{"formula": "amorphous Al2O3 between Ru(0001) electrodes", "case": "Ru atom (bonded to 9 Ru at 2.55 to 2.76 Å; in the electrode's outer plane) in a stack", "xc": "PBEsol ΔSCF on r2SCAN geometries", "remark": "atoms' shifts narrowly missed their lab check; one small model of the interface; the stack has a lower, rebuilt form", "difference of the Ru 3d binding energy from that of gaseous RuO4 (the solid's counted from the Fermi level, and the gas's from the vacuum level) [eV]": -14.98, "core-level Ru 3d binding-energy shift (relative to the mean line inside the electrode) [eV]": -0.40, "initial-state part of the Ru 3d shift (relative to the mean line inside the electrode) [eV]": -0.29, "final-state (screening) part of the Ru 3d shift (relative to the mean line inside the electrode) [eV]": -0.11}